Computed values

In₂ScN₃ (1 0 0) (Cmc2₁, No. 36), slab thickness = 10.7 Å by DFT-r2SCAN -> mean nearest-neighbour (NN) spacing 2.095 Å, slab thickness d between the centres of the outermost atoms 8.759 Å, minimum nearest-neighbour distance 2.060 Å
Ge3SSeTe (P3m1), (11-20) surface, 7.9 Å film by DFT-PBEsol -> mean nearest-neighbour (NN) spacing 2.547 Å, slab thickness d between the centres of the outermost atoms 6.476 Å, minimum nearest-neighbour distance 2.438 Å
LiPd2Sn, (110) film, about 9 Å thick, with Ga for the outermost Sn by DFT-PBE -> mean nearest-neighbour (NN) spacing 2.620 Å, thickness between the outermost atoms 6.925 Å, first-neighbor distance from a substitutional site to the film's host atoms 2.624 Å
barium tetrafluorostannate (P4/nmm, No. 129), 2D form, 1L by PBE+D3(BJ) -> mean nearest-neighbour (NN) spacing 2.345 Å, thickness between the outermost atoms 8.342 Å, length of lattice vector a 4.391 Å
Mo4GaS8 (F-43m), (001) surface, 9.7 Å film by DFT-PBEsol -> mean nearest-neighbour (NN) spacing 2.306 Å, slab thickness d between the centres of the outermost atoms 7.493 Å, minimum nearest-neighbour distance 2.265 Å
CuAl₂ (0 0 1) (P2/m, No. 10), slab thickness = 13.1 Å by DFT-PBEsol -> mean nearest-neighbour (NN) spacing 2.604 Å, slab thickness d between the centres of the outermost atoms 11.14 Å, minimum nearest-neighbour distance 2.567 Å
aluminium tantalate (1 0 0) (C2/m, No. 12), slab thickness = 11.6 Å by DFT-PBEsol -> mean nearest-neighbour (NN) spacing 1.865 Å, slab thickness d between the centres of the outermost atoms 10.21 Å, minimum nearest-neighbour distance 1.801 Å
Na2Mg2SbAs (Pmma), (110) surface, 9.0 Å film by DFT-PBEsol -> mean nearest-neighbour (NN) spacing 2.779 Å, slab thickness d between the centres of the outermost atoms 6.906 Å, minimum nearest-neighbour distance 2.531 Å
TlGaSeTe (P-3m1), sheet, 3 layers by PBE+D3(BJ) -> mean nearest-neighbour (NN) spacing 2.664 Å, thickness between the outermost atoms 21.96 Å, mean interlayer distance 8.317 Å
α-gallium(III) oxide (0001), slab thickness = 9.0 Å by DFT-PBEsol -> mean nearest-neighbour (NN) spacing 1.879 Å, slab thickness d between the centres of the outermost atoms 6.852 Å, minimum nearest-neighbour distance 1.780 Å
ordered Hf₀.₅Zr₀.₅Si₂ (1 0 0) (Pmma, No. 51), slab thickness = 5.5 Å by DFT-PBE -> mean nearest-neighbour (NN) spacing 2.545 Å, slab thickness d between the centres of the outermost atoms 3.885 Å, minimum nearest-neighbour distance 2.376 Å
CoRu (11-20) (R-3m, No. 166), slab thickness = 7.7 Å by DFT-PBEsol (remark: not the ground state) -> mean nearest-neighbour (NN) spacing 2.445 Å, slab thickness d between the centres of the outermost atoms 6.236 Å, minimum nearest-neighbour distance 2.403 Å